DFT results

4H-SiC [P6₃mc], Nb incorporated on the C sublattice, 4H polytype, quasi-cubic (k) C site, charge +2, 1 unpaired electron, Nb relaxed off the site, no free-carrier scattering, 1e20 defects/cm³; r²SCAN + T-matrix and Boltzmann transport (remark: this method missed its lab check on dopants that give free carriers; the defect's scattering is probably a little low; leaves out scattering by the defect's spin or reorientation); lattice thermal conductivity at 300 K (perpendicular to c): 138 W/(m K); lattice thermal conductivity at 300 K (along c): 128 W/(m K)